Simulation summary

non-crystalline Ga2O3, reaction Ga-O + H2S → Ga-SH + H-O of one molecule with one Ga-O bond, a single typical 2.01 Å bond between the attacked Ga (bound to 6 O) and the leaving O (bound to 3 Ga, angles to the bond 107° and 131°); r²SCAN on r²SCAN+rVV10 geometries (remark: barely checked against measurements; a learned potential made the glass; other bonds change too; probably about 0.2 eV too low, to judge by coupled cluster on molecules; the search is unsure in glasses with a metal); barrier height ΔE‡ relative to the infinitely separated molecule and glass 3.14 eV; activation energy relative to the molecule's lowest-energy state next to the bond 0.25 eV
non-crystalline Ta2O5, reaction Ta-O + HBr → Ta-Br + H-O of one molecule with one Ta-O bond, single reaction site picked for a low TS: breaking bond 2.01 Å, first shell of attacked Ta 5 O, first shell of leaving O 3 Ta, angles to the bond at leaving atom 100° and 141°; rev-vdW-DF2 on r²SCAN+rVV10 geometries (remark: barely checked against measurements; a learned potential made the glass; probably about 0.2 eV too low, to judge by coupled cluster on molecules; the search is unsure in glasses with a metal; the attacked bond doesn't fully break); barrier height ΔE‡ relative to the infinitely separated molecule and glass 0.72 eV; activation energy relative to the molecule's lowest-energy state next to the bond 0.32 eV